Within harmonic transition-state theory on r2SCAN+rVV10//rev-vdW-DF2, the reaction CH3C(O)2CHC(CH3)O* → acac* + O* on Mo(110) (acac: acetylacetonate) (remark: the same calculation in rev-vdW-DF2 missed its lab check on barriers) is found to have a log₁₀ of the forward rate constant k_f (s⁻¹) at 200 °C of 12.5, a log₁₀ of the forward rate constant k_f (s⁻¹) at 300 °C of 12.6, a log₁₀ of the forward rate constant k_f (s⁻¹) at 400 °C of 12.7 and a log10 of the reverse reaction rate per site in s⁻¹ at unit coverages and 300 °C of 0.4.
Within harmonic transition-state theory on rev-vdW-DF2, the elementary step CH₂CHCH₂O* + O* → CH₂CHCHO* + OH* on Ru(0001) (remark: this method missed its lab check on barriers) is found to have a log10 of the forward rate constant in site⁻¹ s⁻¹ at 200 °C and unit coverages of -2.3, a log10 of the forward rate constant in site⁻¹ s⁻¹ at 300 °C and unit coverages of 0.5, a log10 of the forward rate constant in site⁻¹ s⁻¹ at 400 °C and unit coverages of 2.5 and a log10 of the reverse reaction rate per site in s⁻¹ at unit coverages and 300 °C of 1.8.